G0W0@ωB97X-D3(BJ)//ωB97X-D3(BJ) gives gaseous TiCl4(PH3) (name: tetrachloro(phosphine)titanium) (remark: not checked against measurements) a BE of occupied level 1 (levels counted from the highest, degeneracies grouped) of 10.4 eV, a BE of occupied level 2 (levels counted from the highest, degeneracies grouped) of 11.2 eV, a BE of occupied level 3 (levels counted from the highest, degeneracies grouped) of 11.6 eV, a BE of occupied level 4 (levels counted from the highest, degeneracies grouped) of 12.4 eV, a BE of occupied level 5 (levels counted from the highest, degeneracies grouped) of 12.8 eV and a BE of occupied level 6 (levels counted from the highest, degeneracies grouped) of 13.1 eV.

G0W0@ωB97X-D3(BJ)//ωB97X-D3(BJ) gives gaseous CoCp(CO)(thf) (name: carbonyl(cyclopentadienyl)(tetrahydrofuran)cobalt) (remark: not checked against measurements; a ground state's spin is unsure) a BE of occupied level 1 (levels counted from the highest, degeneracies grouped) of 6.4 eV, a BE of occupied level 2 (levels counted from the highest, degeneracies grouped) of 6.7 eV, a BE of occupied level 3 (levels counted from the highest, degeneracies grouped) of 6.8 eV, a BE of occupied level 4 (levels counted from the highest, degeneracies grouped) of 7.2 eV, a BE of occupied level 5 (levels counted from the highest, degeneracies grouped) of 7.7 eV and a BE of occupied level 6 (levels counted from the highest, degeneracies grouped) of 7.7 eV.

G0W0@ωB97X-D3(BJ)//ωB97X-D3(BJ) predicts that gaseous MnBr(CO)5 (name: bromopentacarbonylmanganese) (remark: not checked against measurements) has a BE of occupied level 1 (levels counted from the highest, degeneracies grouped) of 8.8 eV, a BE of occupied level 2 (levels counted from the highest, degeneracies grouped) of 9.4 eV, a BE of occupied level 3 (levels counted from the highest, degeneracies grouped) of 9.9 eV, a BE of occupied level 4 (levels counted from the highest, degeneracies grouped) of 10.5 eV, a BE of occupied level 5 (levels counted from the highest, degeneracies grouped) of 15.0 eV and a BE of occupied level 6 (levels counted from the highest, degeneracies grouped) of 15.3 eV.

G0W0@ωB97X-D3(BJ)//ωB97X-D3(BJ) gives gaseous WHCl (name: chlorohydridotungsten) (remark: not checked against measurements) a BE of occupied level 1 (levels counted from the highest, degeneracies grouped) of 8.3 eV, a BE of occupied level 2 (levels counted from the highest, degeneracies grouped) of 8.9 eV, a BE of occupied level 3 (levels counted from the highest, degeneracies grouped) of 8.9 eV, a BE of occupied level 4 (levels counted from the highest, degeneracies grouped) of 11.2 eV, a BE of occupied level 5 (levels counted from the highest, degeneracies grouped) of 11.6 eV and a BE of occupied level 6 (levels counted from the highest, degeneracies grouped) of 11.9 eV.